- cubic AsTe (Fm-3m), ε_biax = -1% in the (001) plane: rev-vdW-DF2 lowest zone-centre optic mode frequency (negative when imaginary) 136.6 1/cm
- monoclinic Ti3MoSi2C6 (C2): DFT (PBEsol) computed energy band gap 0.0 eV
- tetragonal Ba2SnO4 (I4/mmm), at the lattice parameters of Ba2PbO4: HSE06@PBE computed energy band gap 3.4 eV
- In2PBr (P-6m2), on the lattice of In2PCl: HSE06 hybrid DFT computed energy band gap 0.9 eV